Q: What does r²SCAN give for SrCaTiSnO₆ (#25)?
A: The lowest zone-centre optic mode frequency (negative when imaginary) is -99.56 1/cm.

When GeO2 (P42/mnm) is measured, the band gap is 4.6 eV (rutile).
Q: What does GGA-PBEsol give for argutite (GeO₂)?
A: The calculated Eg^dir is 0.928 eV.

Q: What does GGA-PBE give for Nb₂Mo₂CN₃ (#10) (-2% [010] uniaxial strain)?
A: The a is 5.158 angstrom, the lattice parameter b is 2.901 angstrom, the c lattice constant is 5.530 angstrom, the calculated density is 8.665 g cm⁻³, the average nearest-neighbor distance ⟨dNN⟩ is 2.173 angstrom and the min. C–1NN distance is 2.158 angstrom.

Experimentally, SiC (phase not stated) has a shear modulus of 190 GPa (ceramic, approximate value) and a Young's modulus of 410 GPa (dense ceramic).
Task: estimate the PET-OMAD-S (machine-learned potential) result for SiC (#194).
Answer: GH 143.4 GPa, isotropic Young's modulus in the Voigt–Reuss–Hill (VRH) scheme 345.3 GPa, elastic modulus C11 439.6 GPa, elastic modulus C12 104.5 GPa, elastic modulus C13 20.72 GPa and elastic modulus C33 580.7 GPa